DFT results

AM05 predicts that tetragonal Al<sub>4</sub>Cu<sub>5</sub> (I4/mmm, tetragonal) has a N(E) within ~0.4 eV of E<sub>F</sub> of 0.309 states/eV per atom.
HSE06 predicts that the point defect La<sub>Sc</sub> (site 1 of 5) in tetragonal Al<sub>3</sub>TiSc<sub>12</sub> (P4/mmm, tetragonal) (1-in-24 replacement) has a N(E) within ~0.4 eV of E<sub>F</sub> of 0.960 states/eV per atom.
HSE03 predicts that the point defect Zn<sub>Al</sub> in tetragonal AlIn<sub>2</sub>Zr<sub>3</sub> (P4/mmm, tetragonal) (1-in-4 replacement) has a N(E) within ~0.4 eV of E<sub>F</sub> of 0.564 states/eV per atom.
PBEsol predicts that the point defect Si<sub>C</sub> (site 2 of 2) in monoclinic Hf<sub>5</sub>C<sub>3</sub>Sn<sub>2</sub> (C2/m, monoclinic) (1-in-9 replacement) has a N(E) within ~0.4 eV of E<sub>F</sub> of 0.283 states/eV per atom.
BLYP predicts that hexagonal PtTi<sub>3</sub>C<sub>2</sub> (P6<sub>3</sub>/mmc, hexagonal) has a N(E) within ~0.4 eV of E<sub>F</sub> of 0.583 states/eV per atom.
HSE06 predicts that monoclinic Al<sub>4</sub>CuAg<sub>5</sub> (Pm, monoclinic) has a N(E) within ~0.4 eV of E<sub>F</sub> of 0.231 states/eV per atom.
r2SCAN+rVV10 predicts that a neutral Al vacancy (site 2 of 6) in Ru3CuAl6 (Amm2) (30-atom cell) has a N(E) within ~0.4 eV of E<sub>F</sub> of 0.334 states/eV per atom.
HSE06 gives the point defect Co<sub>Pt</sub> in tetragonal PtRuHfSi<sub>2</sub> (I-4m2, tetragonal) (1-in-5 replacement) a N(E) within ~0.4 eV of E<sub>F</sub> of 0.282 states/eV per atom.
optPBE-vdW predicts that Ti2MnFe (Fm-3m) has a N(E) within ~0.4 eV of E<sub>F</sub> of 0.871 states/eV per atom, a spin polarization near the Fermi level of -21.92 % and a largest local spin magnetic moment μ<sub>spin</sub> of 0.356 μB.
HSE06 predicts that orthorhombic PbNb<sub>4</sub>Ta<sub>4</sub> (Imm2, orthorhombic) (remark: doubtful: the cells may differ in a second way, such as a distortion that only some of them made, so their differences needn't come from the stated change) has a N(E) within ~0.4 eV of E<sub>F</sub> of 0.631 states/eV per atom and a ΔH<sub>mix</sub> relative to Nb<sub>8</sub>Pb (I4/mmm) and Ta<sub>8</sub>Pb (I4/mmm) of -19.20 meV/atom.
PBEsol predicts that triclinic Al<sub>7</sub>Cu (P1, triclinic) has a N(E) within ~0.4 eV of E<sub>F</sub> of 0.359 states/eV per atom.
r2SCAN gives the neutral point defect V<sub>Se</sub> in tetragonal LaCaSe<sub>2</sub> (I4<sub>1</sub>/amd, tetragonal) (cell size N<sub>atoms</sub> = 32) a N(E) within ~0.4 eV of E<sub>F</sub> of 0.429 states/eV per atom.
HSE06 predicts that the neutral point defect Mo<sub>Te</sub> (site 4 of 6) in trigonal Mo<sub>3</sub>TiS<sub>2</sub>Te<sub>6</sub> (P3m1, trigonal) (cell size N<sub>atoms</sub> = 36) has a N(E) within ~0.4 eV of E<sub>F</sub> of 0.263 states/eV per atom.
r2SCAN predicts that orthorhombic Ni<sub>4</sub>Pt<sub>2</sub>Pd<sub>2</sub>Co (Imm2, orthorhombic) has a N(E) within ~0.4 eV of E<sub>F</sub> of 0.943 states/eV per atom, a spin polarization near the Fermi level of -63.94 %, a largest local spin magnetic moment μ<sub>spin</sub> of 2.201 μB and a ΔH<sub>mix</sub> relative to CoPt<sub>4</sub>Ni<sub>4</sub> (I4/mmm) and CoPd<sub>4</sub>Ni<sub>4</sub> (I4/mmm) of -7.282 meV/atom.
r2SCAN predicts that the point defect Si<sub>C</sub> in hexagonal Hf<sub>4</sub>GeC<sub>2</sub>P (P-6m2, hexagonal) (1-in-8 replacement) has a N(E) within ~0.4 eV of E<sub>F</sub> of 0.311 states/eV per atom.
HSEsol predicts that cubic GaCoSc<sub>2</sub> (Fm-3m, cubic) (remark: not the ground state) has a N(E) within ~0.4 eV of E<sub>F</sub> of 0.360 states/eV per atom, a spin polarization near the Fermi level of 1.09 % and a largest local spin magnetic moment μ<sub>spin</sub> of 1.885 μB.
HISS predicts that the point defect Hg<sub>Zn</sub> in orthorhombic ZnPt<sub>3</sub>La<sub>4</sub> (Pmm2, orthorhombic) (1-in-4 replacement) has a N(E) within ~0.4 eV of E<sub>F</sub> of 0.616 states/eV per atom.
WC predicts that orthorhombic Al<sub>3</sub>Ag<sub>4</sub>Co (Pmm2, orthorhombic) has a N(E) within ~0.4 eV of E<sub>F</sub> of 0.459 states/eV per atom.
HSE06 predicts that a neutral Ni-on-Co antisite in CoPtNi3Al3 (P4mm) (32-atom cell) has a N(E) within ~0.4 eV of E<sub>F</sub> of 0.366 states/eV per atom.
r2SCAN+rVV10+SOC gives the neutral point defect V<sub>Ga</sub> (site 4 of 5) in tetragonal ordered BaIn<sub>0.5</sub>Ga<sub>3.5</sub> (P-4m2, tetragonal) (cell size N<sub>atoms</sub> = 30) a N(E) within ~0.4 eV of E<sub>F</sub> of 0.304 states/eV per atom.
r2SCAN+SOC gives a neutral Ge vacancy in Ba2Rh5Ge4 (Fmmm) (33-atom cell) a N(E) within ~0.4 eV of E<sub>F</sub> of 0.372 states/eV per atom.
LDA gives the point defect Ga<sub>W</sub> in monoclinic tungsten diarsenide (WAs<sub>2</sub>) (C2/m, monoclinic) (1-in-12 replacement) a N(E) within ~0.4 eV of E<sub>F</sub> of 0.428 states/eV per atom.
r2SCAN+D4 gives the neutral point defect Cu<sub>i</sub> in monoclinic Al<sub>2</sub>Ga<sub>6</sub>N<sub>5</sub>P<sub>3</sub> (Cm, monoclinic) (cell size N<sub>atoms</sub> = 32) a N(E) within ~0.4 eV of E<sub>F</sub> of 0.081 states/eV per atom.
HSE06 gives the point defect As<sub>Ge</sub> (site 3 of 7) in monoclinic Sn<sub>3</sub>Ge<sub>7</sub>Si<sub>2</sub> (Cm, monoclinic) (1-in-21 replacement) a N(E) within ~0.4 eV of E<sub>F</sub> of 0.142 states/eV per atom.